Calculations on FeTiGe2 (Pbam) with r2SCAN yield an E_form of -0.4 eV per atom.

Calculations on BiSc2Se (R-3m) with r2SCAN+rVV10 yield an area-averaged γ of the equilibrium crystal shape (ECS) of 0.62 J m⁻², a dominant facet family's share of the equilibrium crystal shape (ECS) area of 100 %, a flatness of the minimum-surface-energy crystal shape of 1, a Wulff shape elongation of 1.02, a sphericity of the Wulff shape of 0.81 and a 5 nm particle formation energy of -1.182 eV per atom.

Calculations on BiGaO3 (R3c) with HSE06 yield a theoretical E_g^dir of 4.46 eV and a theoretical band gap with SOC of 3.84 eV.

Calculations on the (211) surface plane of Al2CuTi (P4/mmm) with r2SCAN yield a surface energy σ of 2.1 J m⁻².

Calculations on NbO5As (P4/n) with r2SCAN yield an E_form of -2.1 eV per atom.

Calculations on the (100) surface plane of Ga2Sr3O6 (P21/c) with r2SCAN yield an IP of 3.6 eV.

With r2SCAN, we obtain for GaBaSi (P-6m2) an E_form of -0.6 eV per atom.

With PBEsol, we obtain for BeCoNb (Imma) an elastic shear modulus of 98 GPa and an elastic modulus of 254 GPa.

With HSE06, we obtain for (C6H13N2)(H2AsO4)·H2O (P-1) a theoretical E_g^dir of 5.61 eV and a theoretical band gap with SOC of 5.59 eV.

Calculations on the (001) surface plane of ScThGe4 (Amm2) with RPBE yield a ΔE_ads of undissociated N2 at the RPBE level of -0.37 eV.

Calculations on In2TeS2 (Cmc21) with r2SCAN+rVV10 yield a mass density of 4.76 g/cm^3, a signed distance to the hull of all other phases (positive above) of 53 meV/atom and an atomization energy per atom of 3.39 eV per atom.

With r2SCAN, we obtain for the (130) surface of Mo3FeB3 (Cmcm) a ΔE_ads of undissociated N2 at the r²SCAN level of -1.17 eV.